Calculated properties

| Formula | Space group | Case | Theory | Remark | Result |
|---|---|---|---|---|---|
| reaction Ni(acac)2* → Ni(CH3C(O)CC(CH3)O)(acac)* + H* on Al/Ni-terminated NiAl(110) precovered with 3.0 C2H5 per nm² | - | 1.64 nm² cell, acac: acetylacetonate | rev-vdW-DF2 | this method missed its lab check on clean surfaces' barriers; any barrier to entering the layer is left out | energy of the transition state relative to the gas-phase reactant 0.04 eV |
| rhombohedral LaAlO3 | R-3c | Ca on La's site next to Mg on Al's site, in its lowest form at each charge | HSE | rough, as the host's stress is far from linear; the pair may not be bound; not checked against measurements | transition level above the valence band top at a hydrostatic volume change of -1.5% (0/-2) 0.672 eV; transition level above the valence band top at a hydrostatic volume change of +1.5% (0/-2) 0.708 eV; transition level above the valence band top at -1% strain under uniaxial stress along [100] in the most favourable orientation (0/-2) 0.632 eV |
| beta-silicon nitride | - | O_i-Mg_Si pair, charge -1, spin 1/2, about Cs symmetry, nucleus: N with 2 Si at 1.64 to 1.66 Å and 1 Mg at 1.92 Å, 2.75 Å from the atom with the most spin, mean of 2 alike | r2SCAN on HSE06 geometries | in a test radical the isotropic part was over 25% off the all-electron value | isotropic ¹⁴N hyperfine coupling a 1.50 MHz; axial ¹⁴N hyperfine coupling b (A∥ = a + 2b) 1.79 MHz |
| amorphous In-Ga-Zn oxide (In:Ga:Zn = 1:4:1) | - | O atom (bonded to 3 Ga; 3.46 Å from the defect) at interstitial H (charge -1; as a hydroxyl; nearest metals Ga at 2.4 Å, Ga at 2.4 Å, Ga at 2.5 Å, In at 2.6 Å and Ga at 2.8 Å) | HSE06 on r2SCAN geometries | such values missed their lab check; a learned potential made the glass; metals trap two of the electrons, and in HSE06 such forms are almost never as stable as charge +1; includes a lasting rearrangement of the glass | quadrupole coupling C_Q of ¹⁷O 6.45 MHz |
| one Bi adatom on Si(111):Cl (one Cl on each surface Si) | - | - | GGA-PBEsol | the same calculation in r2SCAN+rVV10 missed its lab check on barriers; a barrier under about 0.01 eV isn't resolved; the adatom is metastable, as it's lower once it enters or rearranges the surface | hopping diffusion barrier in the easiest direction 0.008 eV |
| clean InP(111)A-2×2 | - | reaction Sb2(g) → Sb2* (adsorption of a growth species), 1.80 nm² cell | rev-vdW-DF2//r2SCAN+rVV10 | not checked against measurements | adsorption energy (negative if bound) -1.89 eV |
| solid V(C11H16N)2 (C11H16N has SMILES CN1CCC(c2ccc[cH-]2)CC1) | - | 2 formula units per primitive cell of the P-1 molecular crystal | rev-vdW-DF2 | - | density 1.309 g/cm³ |
| pyridine adsorbed on hydroxylated monoclinic ZrO2(001), with 7.5 bridging OH per nm² | - | coverage 0.93 per nm², intact | r2SCAN+rVV10 | not checked against measurements | adsorption energy (negative if bound) -1.07 eV |